Computed values

NiSb2O4 [P42/mbc], (110) surface by r2SCAN+U => surface energy 0.35 J/m2
Y3Zr2N4 [C2/m], (001) surface by DFT-r2SCAN => surface energy 1.91 J/m2
Rh₂ScSi₂ [I4/mmm, tetragonal], (105) surface plane by DFT-r2SCAN => surface energy 1.79 J/m2
V₅Ti [C2/m, monoclinic], (20-1) surface plane by DFT-PBEsol => surface energy 2.46 J/m2
Y2Cl3 [C2/m], (40-1) surface by DFT-r2SCAN => surface energy 0.14 J/m2
Nb2Co3Ga [P63/mmc], (11-20) surface by DFT-r2SCAN => surface energy 2.45 J/m2
ZrAuIn [F-43m], (100) surface by DFT-r2SCAN => surface energy 1.74 J/m2
CrBiTeO₆ [P-31c, trigonal], (10-13) surface plane by DFT-r2SCAN => surface energy 1.01 J/m2
FeMoTa₄ [P4/mmm, tetragonal], (103) surface plane by DFT-r2SCAN => surface energy 2.73 J/m2
Ga₂Ni [I4/mmm, tetragonal], (102) surface plane, no spin by r2SCAN+rVV10 => surface energy 1.63 J/m2
V₂Sr₃O₈ [R-3m, rhombohedral], (11-23) surface plane by r2SCAN+rVV10 => surface energy 0.93 J/m2
Sn₃CuHf₅ [P6₃/mcm, hexagonal], (0001) surface plane by DFT-r2SCAN => surface energy 1.65 J/m2
NiTaTe₂ [Pmna, orthorhombic], (010) surface plane, no spin by r2SCAN+rVV10 => surface energy 0.20 J/m2
tau4-Al₃FeSi₂ [Pbcn, orthorhombic], (001) surface plane, no spin by DFT-r2SCAN => surface energy 1.43 J/m2
Rb3Hg4Bi2 [C2/m], (40-1) surface by r2SCAN+rVV10 => surface energy 0.40 J/m2
Cd3Zn2TeSe4 [P1], (032) surface by r2SCAN+rVV10 => surface energy 0.47 J/m2